crystal  space group  system  theory  remark  result
amorphous HfO2 on amorphous SiO2  -  Si atom (bonded to 1 H at 1.46 Å and 3 O at 1.61 to 1.65 Å; bonded to the added H; 1.8 Å into the amorphous SiO2 from the interface) at interstitial H (charge -1; 3.0 Å into the amorphous SiO2 from the interface) in a stack  HSE06 ΔSCF  atoms' shifts narrowly missed their lab check; one small model of the interface; includes a wider rearrangement of the stack; the frozen core made Si's shifts 12% too large in test molecules  defect-induced shift in the Si 2p binding energy of the same atom -1.04 eV
I⁻ production by DEA to gas-phase SiBr<sub>2</sub>I with SiBr<sub>2</sub> as the neutral fragment  -  -  B2GP-PLYP-D3(BJ)//ωB97X-D3(BJ)  not checked against measurements  thermochemical threshold at 0 K -1.41 eV
the reaction HI* → H* + I* on Si-terminated TaSi2(10-12)  -  -  optB88-vdW//rev-vdW-DF2  not checked against measurements; the surface itself rearranges  ΔE of reaction with adsorbates at infinite separation -1.62 eV
Na + Os system (two neutral atoms in free space)  -  lowest-energy electronic solution found, vs. two non-interacting atoms  scalar-relativistic Hartree-Fock  not checked against measurements  pair interaction energy at an interatomic distance of 0.25 Å 7970.0 eV; pair interaction energy at an interatomic distance of 0.3 Å 5075.7 eV; pair interaction energy at an interatomic distance of 0.35 Å 3389.0 eV; pair interaction energy at an interatomic distance of 0.4 Å 2358.7 eV; pair interaction energy at an interatomic distance of 0.45 Å 1689.0 eV; pair interaction energy at an interatomic distance of 0.5 Å 1227.3 eV
otherwise H-saturated Si(001)(2×1)  -  reaction SiH2Cl2(g) → SiHCl2* + H* (dissociative adsorption) at the two atoms of one dimer (bare Ge and bare Ge), 2.36 nm² slab cell  transition-state theory on ωB97M-V//r2SCAN+rVV10  r2SCAN+rVV10 missed its lab check on barriers  log10(rate/s⁻¹) per free site from the gas at 1 Torr, 400 °C -0.2; log10(rate/s⁻¹) per free site from the gas at 1 Torr, 600 °C 0.2; log10(rate/s⁻¹) per free site from the gas at 1 Torr, 800 °C 0.5; log10(rate/s⁻¹) per free site from the gas at 1 Torr, 1000 °C 0.7; log10 of the rate constant in s⁻¹ from the adsorbed state at 400 °C 7.0; log10 of the rate constant in s⁻¹ from the adsorbed state at 600 °C 8.1
bare amorphous HfO2  -  HfCl4 adsorbed, 1.19 nm² cell  HSE06-D3(BJ)//r2SCAN+rVV10  not checked against measurements; one patch of a glass that a learned potential made; the adsorbed molecule has a nearly broken bond  E<sub>ads</sub> of the molecule (negative = bound) -3.98 eV
a-In-Zn-O (cation ratio In:Zn = 1:1)  -  metal with a share of the trapped electrons at an O vacancy holding one H (charge -1; with two electrons trapped on metals)  HSE06 ΔSCF on r2SCAN geometries  not checked against measurements; a learned potential made the glass; most sites may ionize in a larger cell; some sites aren't minima in HSE06; most sites are probably less stable than at charge +1  1σ width of the In 3d core-level shift (CLS) distribution for the 8 sites where that species is In 0.26 eV
Ba + La system (two neutral atoms in free space)  -  lowest electronic state found, head-on collision, vs. center-of-mass energy  scalar-relativistic r2SCAN  not checked against measurements  internuclear separation at closest approach for E = 300 eV 1.032 Å; internuclear separation at closest approach for E = 1000 eV 0.750 Å; internuclear separation at closest approach for E = 3000 eV 0.538 Å
aqueous [Zn(HSO4)(H2O)5]⁺  -  octahedral, singlet, ligand bound by 1 sulfuryl O, protonated at sulfuryl O; ligand, in any protonation state: sulfate  ωB97M-V/SMD//B3LYP-D4 with no outer waters  -  HOMO energy -10.802 eV; LUMO level (possibly a diffuse orbital) 0.313 eV; solvation free energy (continuum model) -513.6 kJ mol⁻¹; dipole moment μ about the centre of mass 26.23 D
monoclinic (P21/c) ZrO2 with Nd on 18.8% of the cation sites and compensating vacancies on 4.69% of the O sites  -  stress-free, one quasi-random Zr26Nd6O61 cell  r2SCAN+rVV10  -  effective coordination number around Nd 6.6; average bond length l<sub>av</sub> of Nd 2.364 Å; effective coordination number around Zr 6.3; average bond length l<sub>av</sub> of Zr 2.134 Å; effective coordination number around O 3.2; average bond length l<sub>av</sub> of O 2.156 Å
a-InGaZnO<sub>4</sub> cooled at a rate of 3 × 10¹² K/s  -  12 non-hydroxyl O atoms (those within 4 Å of the defect) at interstitial H (charge +1; as a hydroxyl; nearest metals Zn at 2.6 Å, Ga at 2.6 Å, Zn at 2.7 Å, In at 2.8 Å and In at 3.2 Å)  r2SCAN  not checked against measurements; a learned potential made the glass; includes a lasting rearrangement of the glass; without the cell's charged background, about 0.2 eV higher per unit of positive charge  initial-state contribution to the mean oxygen 1s binding-energy shift from the same atoms in the absence of the defect 0.03 eV
gas-phase protolysis Pt(MeCp)(CH3)3 + HCl → Pt(CH3)3Cl + MeCpH  -  MeCpH: 1-methylcyclopentadiene  transition-state theory with Eckart tunneling on PBE0-D3(BJ)//ωB97X-D3(BJ)  the same calculation in ωB97M-V missed its lab check on rates; a lower saddle may exist  log10 of the high-pressure-limit rate constant (cm³ molecule⁻¹ s⁻¹) at 100 °C -22.2; log10 of the high-pressure-limit rate constant (cm³ molecule⁻¹ s⁻¹) at 200 °C -20.3; log10 of the high-pressure-limit rate constant (cm³ molecule⁻¹ s⁻¹) at 300 °C -19.1; log10 of the high-pressure-limit rate constant (cm³ molecule⁻¹ s⁻¹) at 400 °C -18.2
O vacancy holding two H in amorphous In-Ga oxide (In:Ga = 1:1)  -  -  HSE06 (relaxed in HSE06)  a learned potential made the glass; not checked against measurements  SD over sites of the vacancy-filling reaction energy per H atom, H<sub>2</sub> gas as source, charge 0 before and 0 after filling, E<sub>F</sub> = E<sub>CBM</sub> 0.20 eV; SD over sites of the vacancy-filling reaction energy per H atom, H<sub>2</sub> gas as source, charge +2 before and 0 after filling, E<sub>F</sub> = E<sub>CBM</sub> 0.41 eV
clean Cu(111) single-crystal surface  -  ordered monolayer of the thiol C12H23F3S (R-SH → RS* + ½ H2, R = 12,12,12-trifluorododecyl), molecules packed at 3.64 per nm², 1 to a cell  rev-vdW-DF2  not checked against measurements; without the metal adatoms that real thiolates bind  reaction energy per molecule relative to the uncoated surface and gas-phase molecules (negative = favorable) -2.10 eV; SAM formation energy per area vs the unfunctionalized surface and gas-phase precursor (favorable when negative) -7.7 eV/nm²
NH<sub>2</sub>/NH-terminated amorphous Si<sub>3</sub>N<sub>4</sub> (4.3 NH<sub>2</sub>/nm², 4.3 NH/nm²)  -  (cyclopentadienyl)tris(dimethylamido)hafnium adsorbed on a full inhibitor layer of 1,2,4-triazole (bound by triazole + NH2* → C2H2N3* + NH3; 3.4 per nm²), less one molecule per cell,, in-plane cell area 1.16 nm², pressure of the gas 10 Pa  transition-state theory on ωB97M-V//r2SCAN+rVV10  not checked against measurements; one patch of a glass that a learned potential made; the slab has a lower form; with estimated vibrations  log₁₀ of the equilibrium fractional surface coverage of the undissociated molecule at 250 °C, reactions excluded -3.5
polar orthorhombic (Pca21) ZrO<sub>2</sub> with Al on 6.25% of the cation sites and compensating vacancies on 1.56% of the O sites  -  ε<sub>xx</sub> = ε<sub>yy</sub> = 0% referred to the polar phase's (001) plane, this phase's own lowest-energy orientation, one SQS realization, Zr<sub>30</sub>Al<sub>2</sub>O<sub>63</sub>  HSE06 on r2SCAN+rVV10 geometries  not checked against measurements  computed energy gap (counting any defect levels) 5.15 eV
rearranged form of amorphous SiO2 with F  -  one impact of a neutral 15 eV Ar atom, incident along the normal, aimed at a point 0.1 Å from the middle of the widest gap between the top atoms, on a line that passes 1.84 Å from F 0.5 Å below the top and 1.56 Å from O 1.2 Å below the top, slab at 0 K, depths below the host's highest atom, negative above it  r2SCAN molecular dynamics  the total energy wasn't well conserved; one trajectory, not a mean; a learned potential made the glass  kinetic energy of the impinging particle at a simulation time of 53 fs 9.29 eV; kinetic energy of the impinging particle at a simulation time of 63 fs 7.43 eV; kinetic energy of the impinging particle at a simulation time of 72.7 fs 3.26 eV; kinetic energy of the impinging particle at a simulation time of 133.5 fs 0.82 eV; kinetic energy of the impinging particle at a simulation time of 234.5 fs 0.82 eV; kinetic energy of the impinging particle at a simulation time of 354.5 fs 0.27 eV
the gas-phase ligand exchange Si(OCH3)4 + AlH3 → SiH(OCH3)3 + AlH2(CH3O)  -  -  r2SCAN-D4//ωB97X-D3(BJ)  not checked against measurements  298 K reaction enthalpy -18.0 kJ mol⁻¹
Al/Sc-terminated Al<sub>3</sub>Sc(111) with adsorbed CH<sub>3</sub>CHCHC(CH<sub>3</sub>)O  -  -  rev-vdW-DF2  -  minimum bond length from adsorbed-species carbon to surface aluminum 2.22 Å; minimum bond length from adsorbed-species carbon to surface scandium 2.46 Å; minimum bond length from adsorbed-species oxygen to surface aluminum 2.00 Å; minimum bond length from adsorbed-species oxygen to surface scandium 2.28 Å; r<sub>max</sub>(C–C), adsorbate-internal bonds 1.54 Å; internal C-O bond length of the adsorbate 1.39 Å
4H-carborundum  -  point defect Pt<sub>Si</sub>, Si(h) site, total magnetization 3 μ_B (q = -1) and 2 μ_B (q = -2)  r2SCAN  such values missed their lab check  relaxation energy in charge state -1, from the equilibrium geometry of charge state -2 0.24 eV; Huang–Rhys S of the final charge state -1 after a vertical transition at the geometry of charge state -2 3.9; effective phonon frequency ħΩ for charge state -1 in the -1/-2 configuration coordinate diagram 48 meV; relaxation energy in charge state -2, from the equilibrium geometry of charge state -1 0.24 eV; Huang–Rhys S of the final charge state -2 after a vertical transition at the geometry of charge state -1 3.8; effective phonon frequency ħΩ for charge state -2 in the -1/-2 configuration coordinate diagram 48 meV
the reaction cyclo[CCCH2CHCHCHCHCH]* → cyclo[CCCH2CHCHCCHCH]* + H* on Al/Ir-terminated IrAl(110)  -  -  harmonic transition-state theory on RPBE//rev-vdW-DF2  -  log10 k<sub>f</sub>(200 °C) in s⁻¹ -0.4; log10 k<sub>f</sub>(300 °C) in s⁻¹ 2.0; log10 k<sub>f</sub>(400 °C) in s⁻¹ 3.8; log10 of the backward rate constant in site⁻¹ s⁻¹ at 300 °C and unit coverages 2.7
fourth transition state in the aqueous cleavage of the Zn-O bond of Zn(OH)(H2O)2-OGa(OH)2(H2O) (a cluster model of an oxide of In, Ga, Zn or Sn, such as IGZO or ITO) by oxalic acid  -  3 further explicit waters, etchant at 1 mol/L, a path on which the metal first binds the new group; at this point: Zn-O breaks  ωB97M-V/SMD//B3LYP-D4  -  IAO charge on the central Zn atom 1.57 e; IAO atomic charge on the departing O atom -0.91 e
gas-phase reaction Hf(OMe)3(OtBu) → Hf(OH)(OMe)3 + Me2C=CH2  -  -  r2SCAN-D4//PBE0-D3(BJ)  not checked against measurements  ΔH_298K for the reaction 72.2 kJ mol⁻¹
Ta(NMe2)5 adsorbed on bare Ru(0001)  -  coverage 0.99 per nm², reacted: split into TaC8H24N4 (on Ru) and C2H6N (on Ru), 1 Ta-N bond opened  vdW-DF2  the same calculation in r2SCAN+rVV10 missed its lab check; other products may be lower  reactive adsorption energy from the gas (negative if exothermic) -0.80 eV
CH<sub>4</sub>/W(110)  -  -  detailed balance with unit sticking on rev-vdW-DF2  this method missed its lab check on binding energies  log10(k<sub>d</sub>/s⁻¹) for desorption at 200 °C 11.3; log10(k<sub>d</sub>/s⁻¹) for desorption at 300 °C 11.3; log10(k<sub>d</sub>/s⁻¹) for desorption at 400 °C 11.3
amorphous multicomponent oxide with In, Ga and Zn cations in a mole ratio of 3:1:2  -  nearest metal to an H on metal at interstitial H (charge -1)  LAK on r2SCAN geometries  such values missed their lab check; a learned potential made the glass; some sites aren't minima in HSE06; some sites include a lasting rearrangement of the glass; most sites probably have a lower form  site-averaged magnitude of the ⁷¹Ga NMR quadrupolar coupling C_Q (4 such Ga sites) 18.9 MHz; minimum absolute ⁷¹Ga quadrupolar coupling constant C_Q among 4 sites where that atom is Ga 7.8 MHz; maximum absolute ⁷¹Ga quadrupolar coupling constant C_Q among 4 sites where that atom is Ga 27.8 MHz; 1σ width of the distribution of ⁷¹Ga quadrupolar coupling magnitudes C_Q over 4 sites where that atom is gallium 8.3 MHz
Ta segregated to the coincidence interface between Mo(110) and Ru(0001)  -  one solute per 1.05 nm² of interface, lattice-matched at 15:16 surface cells with a 24.7° twist, mismatch strain of 3% and 0.9% taken up by Ru  r2SCAN  not checked against measurements; an idealized interface, with no sites tried inside the Ru  segregation energy at the most stable site, relative to a substitutional site in bulk Mo (negative = favorable segregation) -0.12 eV
the gas-phase ligand exchange Si(CH3)3(N(CH3)2) + AlH3 → SiH(CH3)2(N(CH3)2) + AlH2(CH3)  -  -  PW6B95-D3(BJ)//ωB97X-D3(BJ)  not checked against measurements  enthalpy of activation at 298 K (singlet pathway, from separated reactants) 53.6 kJ mol⁻¹
tantalum monophosphide (TaP)  I4<sub>1</sub>md  self-supporting film (orientation (112), thickness 0.43 nm), 4 atomic layers thick, inequivalent surfaces, Ta termination on top, current in the [11-1] direction at 300 K  RPBE on rescaled r2SCAN geometries  not checked against measurements; very sensitive to the Fermi level  width-normalised Sharvin conductance G<sub>Sh</sub>/W 0.308 G₀/nm; area-normalized ballistic conductance 0.0545 ×10¹⁵ S/m²; ratio of ballistic conductance per cross-sectional area to that of the bulk 1.76; electrical conductivity normalized to the bulk value for the same constant relaxation time 1.32
Ni + Cs system (two neutral atoms in free space)  -  lowest-energy electronic solution found, vs. two non-interacting atoms  scalar-relativistic Hartree-Fock  not checked against measurements  pair interaction energy at an interatomic distance of 0.7 Å 720.2 eV; pair interaction energy at an interatomic distance of 0.8 Å 435.1 eV; pair interaction energy at an interatomic distance of 0.9 Å 263.4 eV; pair interaction energy at an interatomic distance of 1 Å 161.7 eV; pair interaction energy at an interatomic distance of 1.1 Å 101.6 eV; pair interaction energy at an interatomic distance of 1.2 Å 65.49 eV
the first transition state in the aqueous oxidation of the Si-Ge bond of Si(GeH3)(OH)2-GeH3 (a cluster model of SiGe) by ClO⁻  -  3 further explicit waters, etchant at 1 mol/L, multistep oxidation; at this point: Si-O forms  B3LYP-D4/C-PCM  the vibrations don't confirm a saddle  Si-Ge bond distance (bond to the leaving group) 2.397 Å; unsigned wavenumber of the imaginary mode 25 1/cm; incipient Si–O bond length 2.561 Å; entering group–reaction centre–leaving group angle 81 deg
amorphous multicomponent oxide with In, Ga and Zn cations in a mole ratio of 2:1:1  -  O atom (bonded to 2 In and 1 Ga; 2.56 Å from the defect) at an O vacancy holding two H (charge 0; as two H on metals; the missing O was bonded to 1 In, 1 Ga and 2 Zn; nearest metals In at 1.9 Å, Ga at 2.0 Å, Zn at 2.1 Å, Zn at 2.2 Å and Zn at 3.6 Å)  r2SCAN  such values missed their lab check; a learned potential made the glass; the sign means little, as η is near 1  ¹⁷O C_Q 3.96 MHz; electric-field-gradient (EFG) asymmetry η 0.90